Calculated properties

the aqueous cleavage of the Si-Si bond of SiF-Si at a corner of a ten-atom cage cut from silicon and capped with H, as on a (111) face (a cluster model of silicon) by OH⁻ with N(CH3)4⁺ (3 further explicit waters, etchant at 1 mol/L, its parts already together, associative path) was studied in ωB97M-V/SMD//B3LYP-D4 (remark: this method missed its lab check), where its ΔE_elec of the reactant complex vs. separated reactants equals -34.2 kJ/mol, its electronic energy of the first transition state (Si-O bond formation) relative to the separated reactants equals -19.2 kJ/mol, its adduct-intermediate electronic energy measured from the reactants at infinite separation equals -102.3 kJ/mol, its Eel(TS2) − Eel(separated reactants) for Si-Si cleavage and H transfer equals -39.3 kJ/mol and its product complex (PC) electronic energy relative to infinitely separated reactants equals -160.4 kJ/mol.

one Sc atom on a free-standing 1H-WSe₂ sheet with a WSe3 vacancy complex cut from the top side, three Se neighbours of the missing W being absent was studied in HSE06+rVV10 on r2SCAN+rVV10 geometries (remark: the same calculation in r2SCAN+rVV10 missed its lab check), where its adsorption energy at the most stable site, relative to the isolated atom (positive = bound) equals 6.22 eV, its ETS − E_free atom for penetration through the sheet equals -5.88 eV, its ΔE at the most stable site, relative to an adatom on the defect-free sheet equals -5.04 eV and its energy at the top of the pass-through path measured from the adatom state on the pristine monolayer equals -4.69 eV.

Within HISS, interstitial H in amorphous In-Hf-Zn oxide (In:Hf:Zn = 3:1:2) (145-atom sample no. 2, Fermi level at the conduction band minimum, against ½H2) (remark: a learned potential made the glass; the activation energy is too high, to judge by measurements on In-Ga-Zn oxides) is found to have a formation plus migration energy for long-range diffusion, from the lowest-energy site, charge state +1 of 0.78 eV.

Substitutional Au paired with substitutional Sn in c-Si (charge +1, spin 1, about C3v symmetry, nucleus: Si with 4 Si at 2.35 to 2.36 Å, 5.94 Å from the atom with the most spin, mean of 6 alike) was studied in hybrid DFT (HSE06) (remark: the ground state is unsure), where its net unpaired spin inside the atomic Voronoi polyhedron equals 0.032 electrons, its spin-up minus spin-down s occupation in the atom's PAW sphere equals 0.002 electrons, its spin-up minus spin-down p occupation in the atom's PAW sphere equals 0.013 electrons and its d-orbital spin population in the atom's PAW sphere equals 0.001 electrons.

Within r2SCAN+rVV10, a Sb monomer on the bare WC(0001) surface with W termination (remark: not checked against measurements) is found to have an energy of adsorption from the free atom (negative for stable adsorption) of -4.636 eV.

Substitutional C on the Mg site in CdMg₃Te₄ (No. 215) (alloy with an ordered atomic arrangement) was studied in hybrid DFT (HSE06) (remark: a charge may not be stable), where its lower limit of the stable charge states equals -3 e.

Within r2SCAN+rVV10//rev-vdW-DF2, the loss of one F atom from adsorbed CF₃ to the Ir(100) surface, leaving CF₂* and F* (remark: not checked against measurements) is found to have a ΔE of reaction with adsorbates at infinite separation of -0.49 eV.

Within transition-state theory on rev-vdW-DF2//r2SCAN+rVV10, the reaction N-Si(SiCl3)Cl2* + N2H4 → N-Si(SiCl3)Cl(NHNH2)* + HCl (co-reactant's ligand exchange; following N-H* + Si2Cl6 → N-Si(SiCl3)Cl2* + HCl; the grafted Si is bonded to one NH of the surface; SiCl3 = trichlorosilyl) on β-Si3N4(0001) with 6.0 NH2 and 6.0 NH per nm² (1.50 nm² cell) (remark: r2SCAN+rVV10 missed its lab check on barriers; a higher saddle may lie on the way; the products lie above the transition state) is found to have a log10 of the number of barrier crossings per second per free site from the gas at 1 Torr, 100 °C of -1.5, a log10 of the number of barrier crossings per second per free site from the gas at 1 Torr, 200 °C of -0.8, a log10 of the number of barrier crossings per second per free site from the gas at 1 Torr, 300 °C of -0.3, a log10 of the number of barrier crossings per second per free site from the gas at 1 Torr, 400 °C of 0.0, a base-10 logarithm of the rate constant (s⁻¹) at 100 °C, with the adsorbed state as the initial state of 2.5 and a base-10 logarithm of the rate constant (s⁻¹) at 200 °C, with the adsorbed state as the initial state of 5.0.

An O atom (bonded to 2 In and 1 Ga; 3.44 Å from the defect) at an O vacancy (charge +2; the missing O was bonded to 3 In and 1 Zn; nearest metals Zn at 2.2 Å, In at 2.4 Å, In at 2.5 Å, In at 2.6 Å and In at 3.0 Å) in amorphous In-Ga-Zn-O (In:Ga:Zn = 5:1:3) was studied in LAK on r2SCAN geometries (remark: such values missed their lab check; a learned potential made the glass), where its NQCC C_Q for ¹⁷O equals 5.04 MHz.

gaseous InH(OtBu) (name: (tert-butoxo)hydridoindium) was studied in G0W0@ωB97X-D3(BJ)//ωB97X-D3(BJ) (remark: not checked against measurements), where its EB of occupied level 13 (numbered from the HOMO, degenerate levels grouped) equals 18.0 eV, its EB of occupied level 14 (numbered from the HOMO, degenerate levels grouped) equals 22.3 eV, its EB of occupied level 15 (numbered from the HOMO, degenerate levels grouped) equals 23.9 eV, its EB of occupied level 16 (numbered from the HOMO, degenerate levels grouped) equals 24.5 eV, its EB of occupied level 17 (numbered from the HOMO, degenerate levels grouped) equals 24.9 eV and its EB of occupied level 18 (numbered from the HOMO, degenerate levels grouped) equals 29.5 eV.

Substitutional Mg on the Al site paired with substitutional Zn on the Al site in wurtzite AlN (charge +1, spin 3/2, about C1 symmetry, nucleus: N with 3 Al at 1.88 to 1.92 Å and 1 Zn at 2.02 Å, 6.11 Å from the atom with the most spin) was studied in DD-PBE0 on HSE06 geometries (remark: the ground state is unsure), where its ¹⁴N isotropic hyperfine coupling constant equals 4.24 MHz, its ¹⁴N anisotropic hyperfine constant b (A∥ = a + 2b) equals 6.61 MHz, its ¹⁴N nuclear quadrupole coupling constant equals 3.94 MHz and its net unpaired spin inside the atomic Voronoi polyhedron equals 0.419 electrons.

CHC(C)CHCHC adsorbed on Al-terminated Ni2Al3(10-11) was studied in r2SCAN+rVV10//rev-vdW-DF2 (remark: the same calculation in rev-vdW-DF2 missed its lab check), where its formation energy relative to CH₄(g) and H₂(g) equals 7.90 eV.

Within ωB97M-V/SMD//B3LYP-D4 with 12 explicit outer waters, [TaO(OH)₃(H₂O)₂](aq) + C₅H₉NO₂(aq) = [Ta(C₅H₉NO₂)(OH)₅](aq) + H₂O (ligand, in any protonation state: L-prolinate) (remark: not checked against measurements, and ωB97M-V/SMD's mean absolute error on binding constants is 2.5 log units) is found to have a common logarithm of the reaction equilibrium constant at 25 °C of 0.2 and a standard reaction Gibbs energy at 25 °C of -1.4 kJ/mol.

Within DFT (r2SCAN), an isolated [111] nanowire with a diameter of 0.61 nm, made of HfN (No. 225) (periodic Hf₁₀N₁₀ cell of 20 atoms, current parallel to the wire, at 300 K) (remark: not checked against measurements; partly reconstructed from the ideal cut; magnetic here, unlike the bulk, perhaps spuriously; gapped, so only thermal carriers conduct and the value is very unsure; another spin state competes) is found to have a ballistic conductance of 0.0045 G₀, a ballistic Landauer conductance per cross-sectional area G/A of 0.0012 ×10¹⁵ S/m², a ballistic G/A as a fraction of the bulk value of 0.0010 and a CRTA conductivity divided by the bulk value at identical τ of 0.0001.

Within r2SCAN+rVV10, a shorted capacitor of tetragonal (P4mm) PbZr0.5Ti0.5O3 (001) between Ni(001) electrodes (17 cation planes thick, ending in (Zr,Ti)O2, ordered alloy, fcc Ni strained to fit the film, abrupt single-domain model, at the interface that the polarization points toward) (remark: not checked against measurements) is found to have a Ti(film)–Ni(electrode) contacts per unit interface area of 12.6 per nm², a shortest Ti(film)–Ni(electrode) distance of 2.59 Å and an average Ti(film)–Ni(electrode) contact distance of 2.60 Å.

Within DFT (r2SCAN), an intact Al–O bond close to the Al₂SiO₅/GaN(0001) interface (1.4 Å into the amorphous Al2SiO5 from interface 1, the Ga face, (0001), of GaN against Al2SiO5, total charge 0, reaction: among the atoms of Al-O + HF, a step that breaks O-H, O-Al, O-Al, Al-F, Al-O and Al-F and forms O-H, Al-O, Al-F and Al-O) (remark: one path at one site in one model; a more direct path may be much lower; an end point may not be fully relaxed; more than one step, with one saddle converged; not checked against measurements) is found to have a ΔE‡ (forward) of 1.04 eV.

Within PBE0-D3(BJ)//ωB97X-D3(BJ), the gas-phase ion-pair formation e⁻ + ZnMe(NMe2) → ZnMe⁻ + NMe2⁺ (rearranged) + e⁻ (remark: not checked against measurements) is found to have a thermodynamic threshold energy at 0 K of 7.94 eV.

Within DFT (r2SCAN), Al replacing Si at the (114)[11̄0] STGB in C11b MoSi₂ (solute on the Si site 1.6 Å away from the interface plane, boundary area of 0.81 nm² per solute atom) (remark: not checked against measurements) is found to have an E_seg relative to a substitutional site in bulk MoSi₂ (negative if bound) of 0.06 eV.

an O vacancy near the interface of GeO2 on Ge(001) (1.9 Å into the amorphous GeO2 from interface 1, total charge +1, reaction: Ge-H-Ge → Ge-Ge + H on a nearby anion) was studied in DFT (r2SCAN) (remark: one path at one site in one model; the products have a lower arrangement; only H's modes are counted; not checked against measurements), where its ΔZPE of the forward barrier for H equals -0.070 eV, its zero-point energy correction to the forward activation energy, with deuterium equals -0.049 eV, its change in reverse barrier height due to zero-point energy, H case equals -0.179 eV, its change in reverse barrier height due to zero-point energy, D case equals -0.126 eV, its reaction ZPE change, products minus reactants, with ¹H equals 0.109 eV and its ZPE correction to ΔE_rxn with D in place of H equals 0.077 eV.

An ordered monolayer of the phosphonic acid C10H6F17O3P (R-PO(OH)2 → RPO3H* + ½ H2, R = 1H,1H,2H,2H-perfluorodecyl) on pristine RuAl(110) (packing density 2.28 molecules/nm², 2 per supercell) was studied in rev-vdW-DF2 (remark: this kind of calculation missed its lab check; r2SCAN+rVV10's magnetism here may be an artefact), where its film thickness from the topmost atom of the uncoated substrate to the topmost atom of the monolayer, ignoring hydrogen equals 11.5 Å.

The reaction Sn-O + H2 → Sn-H + H-O of one molecule with one Sn-O bond in a-ZnSnO₃ (bond with min. ETS among those tested) was studied in r2SCAN on r2SCAN+rVV10 geometries (remark: barely checked against measurements; a learned potential made the glass; probably about 0.2 eV too low, to judge by coupled cluster on molecules; the search is unsure in glasses with a metal; reducing the cations instead may be far more favourable; the molecule may have easier ways to react; the attacked bond doesn't fully break; a higher saddle may lie on the way), where its energy barrier relative to the most stable pre-reaction complex at the bond equals 0.46 eV.

Within r2SCAN-D4//ωB97X-D3(BJ), the reactant complex (RC) for the ligand-exchange reaction InCl₃ + BBr₃ → InBrCl₂ + BBr₂Cl in the gas phase (singlet spin state) (remark: not checked against measurements) is found to have an enthalpy minus the summed enthalpies of the isolated reactants, all at 298 K of -31.7 kJ/mol.

Within r2SCAN-D4/SMD//B3LYP-D4, the aqueous cleavage of the Si-O bond of Si(CH3)2-O in the ring Si(CH3)2O(SiH2O) (a cluster model of a low-k organosilicate) by HF with H3O⁺ (associative route in 1 M pre-associated etchant with 3 extra explicit solvent waters) (remark: this method missed its lab check; the change with temperature is unreliable) is found to have a log10 of the reaction rate per bond in 1/s from the Eyring equation at 80 °C with the preassociated etchant complex at 1 M of 5.8.

Within BEEF-vdW on rev-vdW-DF2 geometries, an ordered monolayer of the carboxylic acid C3H6O2 (R-COOH → RCOO* + H*, R = ethyl, H* on a surface anion) on clean wurtzite ZnO(101̄0) (packing density 4.47 molecules/nm², 3 per supercell) (remark: this kind of calculation missed its lab check; such changes were mostly too negative) is found to have a work function change upon coating (vacuum level shift, no band bending) of -0.38 eV.

Within ωB97M-V/SMD//B3LYP-D4 with no outer waters, [Mo(C₂O₄)(H₂O)₄]⁺(aq) (octahedral, quartet, ligand bound by 2 carboxyl O; ligand, in any protonation state: oxalate) is found to have an intrinsic atomic orbital (IAO) charge of the Mo atom of 1.53 e, an oxalate group charge from IAO analysis of -1.35 e, a ⟨q_IAO⟩ of the H₂O ligands of 0.21 e, a most positive IAO partial charge among the hydrogen atoms of 0.449 e and a Mo atomic spin density of 2.85.

Within hybrid DFT (HSE06), interstitial Mn in B4C (Cm) (remark: a lower state may be missing; this method missed its lab check) is found to have a highest thermodynamically stable charge state of 2 e and a lower limit of the stable charge states of -2 e.

Within hybrid DFT (HSE06), a Si vacancy near the interface of a HfO₂/SiO₂ stack on Si(001) (in Si, 7.2 Å from interface 1 (upper Si(001) face in contact with SiO₂), site coordinated by 4 Si) (remark: one site in one model; a nearby site is lower; a lower state of another sort isn't counted; this method missed its lab check) is found to have a trap energy ET − EV for the +1/0 transition, referenced to the Si valence band of 0.23 eV, a (+1/0) charge transition level below the CBM of Si of 0.90 eV, a thermodynamic charge-state transition energy (+1/0) measured from the valence band top of amorphous SiO₂ of 4.20 eV, a separation between the amorphous SiO₂ conduction-band edge and the +1/0 trap level, EC − Et of 3.27 eV, a thermodynamic charge-state transition energy (+1/0) measured from the valence band top of amorphous HfO₂ of 3.44 eV and a separation between the amorphous HfO₂ conduction-band edge and the +1/0 trap level, EC − Et of 2.11 eV.

Substitutional S on the C site paired with substitutional Ti on the Si site in 4H-SiC (4H polytype, charge +1, spin 1/2, on the quasi-cubic site of C and the quasi-cubic site of Si, about Cs symmetry, nucleus: C with 4 Si at 1.87 to 1.89 Å, 4.05 Å from the atom with the most spin, mean of 2 alike) was studied in PBEsol on HSE06 geometries (remark: not fully relaxed), where its A_iso(¹³C) equals 21.3 MHz, its ¹³C anisotropic hyperfine parameter b (A∥ = a + 2b) equals 1.00 MHz and its net unpaired spin inside the atomic Voronoi polyhedron equals 0.012 electrons.

Within DFT (PBEsol), Sr on Zn's site in ZnInGaO4 (R3m) (ordered model, neutral) (remark: its small supercell probably lowers the symmetry) is found to have a distance between Sr and its nearest O neighbour of 2.24 Å, a bond-stretching force constant k between Sr and its nearest O neighbor of 8.3 eV/Å², a 2nd to 4th shortest Sr–O interatomic distance of 2.30 Å, a bond-stretching force constant between strontium and each of its 2nd to 4th closest oxygen atoms of 6.5 eV/Å², a 5th shortest Sr–O interatomic distance of 2.51 Å and a spring constant along the line from strontium to the 5th closest oxygen atom of 1.8 eV/Å².

Within HSE06 ΔSCF, a Ga atom (bonded to 3 O at 1.76 to 1.80 Å; 1.8 Å from the defect's centre; 2.7 Å into the amorphous InGaZn4O7 from the interface) at an O vacancy (charge +2; 2.0 Å into the amorphous InGaZn4O7 from the interface) in a stack of amorphous HfO2 on amorphous InGaZn4O7 (remark: atoms' shifts narrowly missed their lab check; one small model of the interface; includes a wider rearrangement of the stack; atoms move off their sites) is found to have a Ga 2p core-level shift relative to the same atom in the defect-free structure of 0.99 eV.

Within TASK, oxygen vacancy near the interface of (110)-oriented GaAs with HfO₂ (0.8 Å into the amorphous HfO2 from interface 1, the upper (110) face of GaAs against HfO2, at a site bonded to 1 Ga + 2 Hf) (remark: one site in one model; a metastable level in HSE06; the glass itself may hold the carrier; not converged with the cell's size; the same calculation in HSE06 missed its lab check) is found to have a thermodynamic charge-state transition energy (-1/-2) from the valence band top of GaAs of 1.09 eV.

Within DFT (r2SCAN), a vacant O site paired with a H interstitial in cubic Sc₂O₃ (charge 0, C1 symmetry, local vibrational mode: the 2nd highest of 2) (remark: the H fills the vacancy) is found to have a harmonic vibrational wavenumber of 997 1/cm and a harmonic frequency with the defect's H replaced by D of 726 1/cm.